First-principles data

When the (C_{O} + Sn_{In}) complex in c-indium oxide (charge 0, spin 1/2, on the In site with 6 O at a mean 2.18 Å, about C1 symmetry, nucleus: In with 5 O at 2.12 to 2.29 Å and 1 C at 2.40 Å, 2.4 Å from the atom with the most spin) is calculated with PBEsol on HSE06 geometries, the ¹¹⁵In nuclear quadrupole coupling constant is 148 MHz and the spin density integrated over the atom's Voronoi cell is 0.061 electrons.